Computed values

We ran PBE on trigonal carborundum (SiC) in P3m1 and found that its density of electronic states g(E) within roughly 0.4 eV on either side of the Fermi level is 0.110 states/eV per atom. We ran LDA on monoclinic HfWO4 in Pc (-0.5% equibiaxial strain in (001)) and found that its mean atomic volume is 10 Å3/atom. When orthorhombic HfTiSi2 in Cmmm is calculated with r2SCAN, the ΔHf is -0.5 eV/atom. When orthorhombic Ag2Cu2Al in Immm is calculated with r2SCAN, the density of electronic states g(E) within roughly 0.2 eV on either side of the Fermi level is 0.264 states/eV per atom. When rock salt rubidium bromide is calculated with PBE, the harmonic mean of the directional hole effective masses is 1.553 m₀. We ran PBEsol on rhombohedral Zr3Sn3N8 in R3 (remark: doubtful: it includes the strain energy of another functional's geometry) and found that its ΔHf is -0.6 eV/atom. When hexagonal Ni2SSe in P-6m2 is calculated with r2SCAN+rVV10, the second-order elastic constant C33 is 194.1 GPa and the second-order elastic constant C44 is 4.53 GPa. We ran PET-OMat-S (machine-learned potential) on rhombohedral InNbS4 in R-3m and found that its arithmetic mean of the Voigt and Reuss shear moduli is 41.89 GPa, its Young's modulus (Voigt–Reuss–Hill average) is 106.5 GPa, its second-order elastic constant C11 is 197.6 GPa, its second-order elastic constant C12 is 48.02 GPa, its second-order elastic constant C13 is 36.13 GPa and its second-order elastic constant C33 is 101.0 GPa. We ran PBE on hexagonal HfMoN2 in P-6m2 (remark: doubtful: it includes the strain energy of another functional's geometry) and found that its ΔHf is -0.9 eV/atom. When LiGaSe2 in Ama2 is calculated with PET-OMat-S+D3(BJ) (machine-learned potential), the bulk elastic modulus is 40 GPa. We ran r2SCAN on Ru5Cu2Al7 in P4/mmm (+2.4% biaxial strain in the (001) plane) and found that its computed band-gap energy is 0.0 eV. When monoclinic Cu3Al2 in C2/m is calculated with PBE, the density of electronic states g(E) within roughly 0.2 eV on either side of the Fermi level is 0.206 states/eV per atom.